Calculated properties

When P migration along the Ti-terminated Rh(111)/TiN(111) coincidence interface (matched at 16:13 surface cells, rotated by 13.9°, TiN strained by -0.4% and -0.4%) is calculated with RPBE (remark: the same calculation in r2SCAN missed its lab check; an idealized interface; may depend on the cell's width), the energy of the P–vacancy pair on the Rh lattice sites above the P ground-state configuration there is 1.07 eV.